Computed values

compound; space group; theory; result
BaPdZnIn2; P4/nmm; r2SCAN meta-GGA; "Ba 5d contribution to N(EF) in states per eV per Ba atom 0.77; Pd 4d contribution to N(EF) in states per eV per Pd atom 0.26; Zn 3d contribution to N(EF) in states per eV per Zn atom 0.011; In 5s contribution to N(EF) in states per eV per In atom 0.054; In 5p contribution to N(EF) in states per eV per In atom 0.88"
Sc2Au7Zn12; No. 147; r2SCAN meta-GGA; "Sc 3d contribution to N(EF) in states per eV per Sc atom 0.84; Au 5d contribution to N(EF) in states per eV per Au atom 0.054; Zn 3d contribution to N(EF) in states per eV per Zn atom 0.006"
Sc6Ni16Si7; Fm-3m; r2SCAN meta-GGA; "Sc 3d contribution to N(EF) in states per eV per Sc atom 0.72; Ni 3d contribution to N(EF) in states per eV per Ni atom 0.60; Si 3p contribution to N(EF) in states per eV per Si atom 0.34"
NiZn5; No. 189; r2SCAN meta-GGA; "Ni 3d contribution to N(EF) in states per eV per Ni atom 0.48; Zn 3d contribution to N(EF) in states per eV per Zn atom 0.008"